Computed values

r2SCAN+rVV10 gives a surface O atom (bonded to Si, and to Si of the adsorbate; 0.8 Å below the adsorbate-free surface's top heavy atom) beside reacted Si(nPr)Cl3 (split into C3H7Cl2Si (on O) and Cl (on Si)) on dehydrated a-SiO2 surface carrying free OH groups (1.4 per nm²) alongside strained, exposed Si atoms (at a coverage of 0.69/nm²) (remark: one small patch, and a learned potential made the glass; the surface is metastable, as it has a lower form; other products may be lower) an O-Si bond distance of 1.62 angstrom and a r(O_surf–Si_ads) of 1.61 angstrom.
r²SCAN gives an O atom (bonded to 1 In, 1 Ga and 1 Zn; 3.17 Å from the defect) at an O vacancy holding one H (charge -1; as H on metal; the missing O was bonded to 3 In; nearest metals In at 1.9 Å, In at 1.9 Å, In at 2.0 Å, Zn at 2.9 Å and Ga at 3.5 Å) in InGaZnO4 (amorphous, quench rate = 3 K/ps) (remark: such values missed their lab check; a learned potential made the glass; metals trap two of the electrons, and in HSE06 such forms are almost never as stable as charge +1; includes a lasting rearrangement of the glass) a nuclear quadrupole coupling constant C_Q of ¹⁷O of 4.06 MHz and a ηQ of 0.35.